- reaction Ir(cod)(Cp)* → Ir(cod)* + (Cp)* on Ir(211) precovered with 7.7 O per nm², 1.82 nm² cell, cod: 1,5-cyclooctadiene: optB88-vdW//rev-vdW-DF2 (remark: the same calculation in rev-vdW-DF2 missed its lab check on clean surfaces' barriers; DFT didn't follow the whole path) activation barrier from the adsorbed reactant 0.90 eV
- a single Mg adatom on bare β-Si3N4(0001), unreacted with the surface: PBEsol (remark: the same calculation in r2SCAN+rVV10 missed its lab check; the intact adatom is only metastable; the surface is metastable, as it has a lower form) binding energy against the free atom (positive if bound) 3.15 eV